* Cs3NiH4F [P4/mmm, #123]: r2SCAN+rVV10 crystal density 4.22 g/cm3, energy relative to competing phases 22 meV atom⁻¹, crystal binding energy relative to isolated atoms 2.78 eV per atom
* K2NaGaP2 [Ibam, #72]: vdW-DF3-opt2 computed bandgap 1.37 eV
* Hf3Si2 [P4/mbm, #127]: PBEsol with the coupling to phonons Sommerfeld coefficient 11.49 mJ/(mol K²)
* K2Ti6O13 [C2/m, #12]: r2SCAN, on the structure from r2SCAN, of the electrons alone, at long wavelengths refractive index n (r2SCAN) 1.993, Δn (r2SCAN) 0.392